Simulation summary

* InGa2AlSb4 (space group P-42m): PET-MAD-S 1.6 (machine-learned potential) (remark: without LO-TO splitting) highest-frequency Γ mode without LO–TO splitting 302 cm-1
* Mo2Ti3Nb4 (space group P-3m1): DFT-HSE06 density of states within about 0.2 eV of the Fermi energy 1.057 states/eV per atom